[r2SCAN] Ga2Rh2Sr [Fddd, no. 70]: Rh 4d PDOS per atom integrated over occupied states = 8.5, centroid of the occupied Rh 4d PDOS (EF = 0) = -2.36 eV, Ga 4s PDOS per atom integrated over occupied states = 1.3, centroid of the occupied Ga 4s PDOS (EF = 0) = -6.59 eV, Ga 4p PDOS per atom integrated over occupied states = 2.1, centroid of the occupied Ga 4p PDOS (EF = 0) = -2.69 eV
[r2SCAN] CdBO2(OH) [P21/c]: Cd 4d PDOS per atom integrated over occupied states = 10, Cd 4d-band center vs. VBM (occupied states) = -6.13 eV, H 1s PDOS per atom integrated over occupied states = 0.4, H 1s-band center vs. VBM (occupied states) = -6.96 eV, B 2p PDOS per atom integrated over occupied states = 1.1, B 2p-band center vs. VBM (occupied states) = -4.56 eV
[r2SCAN] IrFe3La4Si4 [P-4m2, no. 115]: Ir 5d PDOS per atom integrated over occupied states = 8.0, centroid of the occupied Ir 5d PDOS (EF = 0) = -3.63 eV, Si 3p PDOS per atom integrated over occupied states = 2.9, centroid of the occupied Si 3p PDOS (EF = 0) = -3.00 eV
[r2SCAN] Ga6Ba5H2 [P-3c1, no. 165]: Ba 5p PDOS per atom integrated over occupied states = 6.0, Ba 5p-band center vs. VBM (occupied states) = -13.97 eV, Ga 4s PDOS per atom integrated over occupied states = 1.3, Ga 4s-band center vs. VBM (occupied states) = -5.32 eV, Ga 4p PDOS per atom integrated over occupied states = 2.5, Ga 4p-band center vs. VBM (occupied states) = -2.11 eV
[r2SCAN] Pt2ScY [P21/m, no. 11]: Y 4d PDOS per atom integrated over occupied states = 2.1, centroid of the occupied Y 4d PDOS (EF = 0) = -2.72 eV, Sc 3d PDOS per atom integrated over occupied states = 1.8, centroid of the occupied Sc 3d PDOS (EF = 0) = -2.85 eV, Pt 5d PDOS per atom integrated over occupied states = 9.0, centroid of the occupied Pt 5d PDOS (EF = 0) = -3.56 eV
[r2SCAN+rVV10] BiTl2SbSe4 [Imma, no. 74]: Tl 6s PDOS per atom integrated over occupied states = 1.9, centroid of the occupied Tl 6s PDOS (EF = 0) = -5.03 eV, Tl 6p PDOS per atom integrated over occupied states = 1.1, Bi 6s PDOS per atom integrated over occupied states = 2.0, centroid of the occupied Bi 6s PDOS (EF = 0) = -10.85 eV, Bi 6p PDOS per atom integrated over occupied states = 2.3
[r2SCAN] RaTa6O16 [Amm2]: Ta 5d PDOS per atom integrated over occupied states = 2.3, Ta 5d-band center vs. VBM (occupied states) = -4.19 eV, O 2p PDOS per atom integrated over occupied states = 4.9, O 2p-band center vs. VBM (occupied states) = -2.86 eV
[r2SCAN] Ru2GeSi [P4/mmm, no. 123]: Si 3p PDOS per atom integrated over occupied states = 2.5, centroid of the occupied Si 3p PDOS (EF = 0) = -5.39 eV
[r2SCAN] Pt3Ni4Co [C2/m, no. 12]: Co 3d PDOS per atom integrated over occupied states = 7.7, centroid of the occupied Co 3d PDOS (EF = 0) = -2.71 eV, Ni 3d PDOS per atom integrated over occupied states = 8.8, centroid of the occupied Ni 3d PDOS (EF = 0) = -2.16 eV, Pt 5d PDOS per atom integrated over occupied states = 9.0, centroid of the occupied Pt 5d PDOS (EF = 0) = -4.00 eV
[r2SCAN+rVV10] CdAgKSe2 [Cmme, no. 67]: K 3p PDOS per atom integrated over occupied states = 6.0, K 3p-band center vs. VBM (occupied states) = -13.92 eV, Ag 4d PDOS per atom integrated over occupied states = 9.8, Ag 4d-band center vs. VBM (occupied states) = -3.64 eV, Cd 4d PDOS per atom integrated over occupied states = 10, Cd 4d-band center vs. VBM (occupied states) = -8.26 eV
[r2SCAN] Sn4CaBa [F-43m, no. 216]: Ba 5p PDOS per atom integrated over occupied states = 6.0, centroid of the occupied Ba 5p PDOS (EF = 0) = -14.20 eV, Sn 5s PDOS per atom integrated over occupied states = 1.6, centroid of the occupied Sn 5s PDOS (EF = 0) = -6.87 eV, Sn 5p PDOS per atom integrated over occupied states = 2.9, centroid of the occupied Sn 5p PDOS (EF = 0) = -2.82 eV
[r2SCAN] Mn2YSi2 [I4/mmm, no. 139]: Y 4d PDOS per atom integrated over occupied states = 2.3, centroid of the occupied Y 4d PDOS (EF = 0) = -2.70 eV, Mn 3d PDOS per atom integrated over occupied states = 5.9, centroid of the occupied Mn 3d PDOS (EF = 0) = -2.17 eV, Si 3p PDOS per atom integrated over occupied states = 3.1, centroid of the occupied Si 3p PDOS (EF = 0) = -3.32 eV
[r2SCAN+U] Ba8Y4CuW3O24 [I4/mmm]: W 5d PDOS per atom integrated over occupied states = 2.9, W 5d-band center vs. VBM (occupied states) = -5.66 eV, O 2p PDOS per atom integrated over occupied states = 5.0, O 2p-band center vs. VBM (occupied states) = -3.31 eV
[r2SCAN+rVV10] C17H12F12N12 [I-4]: C 2p PDOS per atom integrated over occupied states = 2.4, C 2p-band center vs. VBM (occupied states) = -5.14 eV, H 1s PDOS per atom integrated over occupied states = 0.7, H 1s-band center vs. VBM (occupied states) = -5.29 eV, N 2p PDOS per atom integrated over occupied states = 3.1, N 2p-band center vs. VBM (occupied states) = -3.49 eV
[r2SCAN] Na2TlInS4 [P2/m]: Tl 6s PDOS per atom integrated over occupied states = 1.1, Tl 6s-band center vs. VBM (occupied states) = -5.82 eV, Tl 6p PDOS per atom integrated over occupied states = 1.5, In 5s PDOS per atom integrated over occupied states = 0.9, In 5s-band center vs. VBM (occupied states) = -5.43 eV, In 5p PDOS per atom integrated over occupied states = 1.5
[r2SCAN] Zr7Hf [Immm, no. 71]: Hf 5d PDOS per atom integrated over occupied states = 2.8, centroid of the occupied Hf 5d PDOS (EF = 0) = -1.50 eV, Zr 4d PDOS per atom integrated over occupied states = 3.1, centroid of the occupied Zr 4d PDOS (EF = 0) = -1.48 eV
[r2SCAN] Sn4Pd3IrSc2 [P-4m2, no. 115]: Sc 3d PDOS per atom integrated over occupied states = 1.7, centroid of the occupied Sc 3d PDOS (EF = 0) = -1.64 eV, Pd 4d PDOS per atom integrated over occupied states = 9.3, centroid of the occupied Pd 4d PDOS (EF = 0) = -3.58 eV, Ir 5d PDOS per atom integrated over occupied states = 8.2, centroid of the occupied Ir 5d PDOS (EF = 0) = -2.85 eV
[r2SCAN] Zn3(AsO4)2 [P21/c]: O 2p PDOS per atom integrated over occupied states = 5.1, O 2p-band center vs. VBM (occupied states) = -2.78 eV
[r2SCAN] ZnMn2V [P4/mmm, no. 123]: V 3d PDOS per atom integrated over occupied states = 4.0, centroid of the occupied V 3d PDOS (EF = 0) = -2.05 eV, Mn 3d PDOS per atom integrated over occupied states = 5.8, centroid of the occupied Mn 3d PDOS (EF = 0) = -2.66 eV, Zn 3d PDOS per atom integrated over occupied states = 9.9, centroid of the occupied Zn 3d PDOS (EF = 0) = -7.39 eV
[r2SCAN] Sn4Ga2In [Cmmm, no. 65]: In 5s PDOS per atom integrated over occupied states = 1.5, centroid of the occupied In 5s PDOS (EF = 0) = -4.34 eV, In 5p PDOS per atom integrated over occupied states = 1.5, centroid of the occupied In 5p PDOS (EF = 0) = -3.68 eV, Ga 4s PDOS per atom integrated over occupied states = 1.2, centroid of the occupied Ga 4s PDOS (EF = 0) = -6.08 eV
[r2SCAN] SnGaAu4Sb2 [I4/mmm, no. 139]: Sb 5p PDOS per atom integrated over occupied states = 3.4, centroid of the occupied Sb 5p PDOS (EF = 0) = -3.57 eV
[r2SCAN+rVV10] LiCsSbCl6 [P312, no. 149]: Cs 5p PDOS per atom integrated over occupied states = 6.0, Cs 5p-band center vs. VBM (occupied states) = -7.43 eV, Sb 5s PDOS per atom integrated over occupied states = 1.7, Sb 5s-band center vs. VBM (occupied states) = -8.84 eV, Sb 5p PDOS per atom integrated over occupied states = 2.0, Cl 3p PDOS per atom integrated over occupied states = 5.5
[r2SCAN] IrRu3Sc2 [P63/mmc, no. 194]: Sc 3d PDOS per atom integrated over occupied states = 1.8, centroid of the occupied Sc 3d PDOS (EF = 0) = -2.26 eV, Ru 4d PDOS per atom integrated over occupied states = 7.3, centroid of the occupied Ru 4d PDOS (EF = 0) = -2.96 eV, Ir 5d PDOS per atom integrated over occupied states = 7.9, centroid of the occupied Ir 5d PDOS (EF = 0) = -3.28 eV
[r2SCAN+rVV10] CoGd6Te2 [P-62m, no. 189]: Te 5s PDOS per atom integrated over occupied states = 1.6, centroid of the occupied Te 5s PDOS (EF = 0) = -12.66 eV, Te 5p PDOS per atom integrated over occupied states = 4.3, centroid of the occupied Te 5p PDOS (EF = 0) = -4.47 eV